DFT results

According to PBE, In5P3As2 [R3m, No. 160] has a lowest Γ-point phonon frequency excluding acoustic modes (imaginary reported as negative) of 33.00 1/cm.
At the SevenNet-0 (machine-learned potential) level, ScInN2 [P4/mmm] (on the lattice of ScGaN2) shows a lowest Γ-point phonon frequency excluding acoustic modes (imaginary reported as negative) of 153.6 1/cm.
At the PET-MAD-S 1.6 (machine-learned potential) level, Hf2GeSiTe2 [P-4m2, No. 115] (remark: doubtful: it relaxed to a cell whose proportions differ from the given one's by over 8%) shows a lowest Γ-point phonon frequency excluding acoustic modes (imaginary reported as negative) of 61.43 1/cm.
According to PET-OMat-S (machine-learned potential), Ni4SiGe3 [Pmn21, No. 31] has a lowest Γ-point phonon frequency excluding acoustic modes (imaginary reported as negative) of 97.25 1/cm.
According to SevenNet-l3i5 (machine-learned potential), an atomically thin sheet of GeAsSe (uniaxial strain εyy = +2%, y in-plane and ⊥ shortest lattice vector) has a lowest Γ-point phonon frequency excluding acoustic modes (imaginary reported as negative) of 20.15 1/cm.
At the PET-MAD-S 1.6 (machine-learned potential) level, AlInSb2 [P-4m2, No. 115] shows a lowest Γ-point phonon frequency excluding acoustic modes (imaginary reported as negative) of 49.01 1/cm.
At the SevenNet-0 (machine-learned potential) level, HfZr2TiSe8 [P-4m2] shows a lowest Γ-point phonon frequency excluding acoustic modes (imaginary reported as negative) of 30.10 1/cm.
According to SevenNet-0 (machine-learned potential), GeSiO4 [I-4m2] (on the lattice of SnSiO4) has a lowest Γ-point phonon frequency excluding acoustic modes (imaginary reported as negative) of 68.76 1/cm.
At the MEAM (force field) level, Al2Co [P-3m1, No. 164] (remark: doubtful: it relaxed to a cell whose proportions differ from the given one's by over 8%) shows a lowest Γ-point phonon frequency excluding acoustic modes (imaginary reported as negative) of 232.5 1/cm.
According to PBEsol, α-GeTe [R3m] (+1% biaxial strain in the (0001) plane) has a lowest Γ-point phonon frequency excluding acoustic modes (imaginary reported as negative) of 58.80 1/cm.
According to PBEsol, rock-salt BaS [Fm-3m] (+1% uniaxial strain along [110]) has a lowest Γ-point phonon frequency excluding acoustic modes (imaginary reported as negative) of 143.3 1/cm.
According to PET-OMAD-S+D3(BJ) (machine-learned potential), CdI2-type magnesium iodide has a lowest Γ-point phonon frequency excluding acoustic modes (imaginary reported as negative) of 68.77 1/cm.
At the PBEsol level, CaLa2S4 (calcium lanthanum sulfide) [I-42d, No. 122] ((001) biaxial strain, ε = -2%) shows a lowest Γ-point phonon frequency excluding acoustic modes (imaginary reported as negative) of 95.56 1/cm.
According to PET-MAD-S 1.6 (machine-learned potential), ZnSnSeTe [P3m1, No. 156] has a lowest Γ-point phonon frequency excluding acoustic modes (imaginary reported as negative) of 30.79 1/cm.
According to MACE-MPA-0+D3(BJ) (machine-learned potential), Lu2Si2O7 (lutetium pyrosilicate) [P21/m, No. 11] has a lowest Γ-point phonon frequency excluding acoustic modes (imaginary reported as negative) of 83.61 1/cm.
At the PBEsol level, HfGe3O8 [Cmmm] shows a lowest Γ-point phonon frequency excluding acoustic modes (imaginary reported as negative) of 81.62 1/cm, a relative permittivity εr (electronic contribution, averaged over directions) of 4.614 and a directionally averaged long-wavelength refractive index of 2.148.